Calculated properties

According to r²SCAN, tetragonal ScVN2 in I41/amd has a shear modulus μ of 169 GPa and a Young modulus of 410 GPa. According to r²SCAN, orthorhombic ZnTi6N4 in Cmcm has a shear modulus μ of 128 GPa and a Young modulus of 320 GPa. At the r²SCAN level, monoclinic Zn7Be7Se10S4 in Cc shows a shear modulus μ of 44 GPa and a Young modulus of 110 GPa. According to r²SCAN, SrI2 in Pnma has a shear modulus μ of 8 GPa and a Young modulus of 21 GPa.